First-principles data

Calculations on a Zn atom (bonded to 4 O; 2.67 Å from the defect) at an O vacancy with one H 2.1 Å away (charge -1; as H on metal; the missing O was bonded to 1 In, 1 Ga and 1 Zn; the metals nearest to the vacant site are Zn at 1.5 Å, Ga at 1.6 Å, In at 2.4 Å, Ga at 3.1 Å and Zn at 3.3 Å) in a-In–Ga–Zn–O with cation ratio In:Ga:Zn = 1:3:2 with DFT-r2SCAN (remark: not checked against measurements; a learned potential made the glass; the structure isn't a minimum in HSE06; metals trap two of the electrons, and in HSE06 such forms are almost never as stable as charge +1; without the cell's charged background, about 0.2 eV higher per unit of positive charge; with the core hole its sign may differ) yield an initial-state Zn 1s binding-energy shift (relative to its element's mean in the defect-free film) of 0.16 eV and an initial-state Zn 1s binding-energy shift (relative to the same atom without the defect) of 0.12 eV. With RPBE on r2SCAN geometries, we obtain for Ni hopping between interstitial positions in TaN (space group No. 189) (remark: not checked against measurements; may not be converged with the cell's size) a solution energy at the highest saddle (against bulk Ni) of 7.27 eV. Calculations on Ru(chd)(CO)3* → Ru(cyclo[CH2CHCHCHCHCH])(CO)3* + H* on Ru(10-15)/CO (5.9 CO per nm²) (1.69 nm² cell, chd: 1,3-cyclohexadiene) with RPBE//rev-vdW-DF2 (remark: an adsorbate's ring lies on the surface, and has nearly left its metal; an adsorbed state may be short-lived; the barrier may be far too high, as the path may not begin at the reactant's lowest pose) yield a reverse activation barrier from the separately adsorbed products of 2.57 eV. Calculations on an O atom (in C2H7OSn; bonded to H and Sn; accepting an H bond from O, donating an H bond to O) of the adsorbed product of the step O-SnMe3* + H2O → O-SnMe2(OH)* + CH4 (earlier: SnMe4 binds at O-H and loses Me as CH4) on amorphous InGaZnO4 with 6.9 OH groups/nm² (coverage = 0.86/nm2) with HSE06 ΔSCF on r2SCAN+rVV10 geometries (remark: not checked against measurements; one small patch, and a learned potential made the glass; the surface is metastable, as it has a lower form; the product may have lower forms) yield a core-level O 1s binding-energy shift (relative to O bonded to 2 H in gaseous H2O) of -3.78 eV.